Computed values

- Bi<sub>2</sub>Sb<sub>2</sub>SeTe<sub>5</sub> (Imm2): OFR2 (remark: doubtful: it includes the strain energy of another functional's geometry) energy of mixing from Sb4SeTe5 and Bi4SeTe5 in the Imm2 structure -0.390 meV/atom